DFT results

bismuth(III) telluride in #164, biaxially strained by +1% in the (0001) plane by PBEsol+D3(BJ) => average electron effective mass 0.11 m_0 [experiment: unstrained Bi2Te3 (tetradymite, R-3m): electron mass 0.58 m_e (density-of-states)]
NaRhS2 in P-3m1 by r2SCAN+SOC => average electron effective mass 0.41 m_0
BaSr₃O₃ in #44 by r2SCAN (remark: doubtful) => average electron effective mass 0.34 m_0
C₁₀H₁₂O₈ in #2 by LDA (remark: doubtful) => average electron effective mass 6.23 m_0
Sr₂Ca₄SeTe₅ in #12, -1% strain applied along the [010] axis by HSE06 (remark: doubtful) => average electron effective mass 0.34 m_0
Lu₆WO₁₂ in #148 by r2SCAN (remark: doubtful) => average electron effective mass 4.67 m_0
C₁₂H₁₄N₄O₆Zn in #2, at a pressure of 2 GPa by HSE06+D3(BJ) => average electron effective mass 1.52 m_0
cubic monocalcium silicate perovskite by TASK => average electron effective mass 0.41 m_0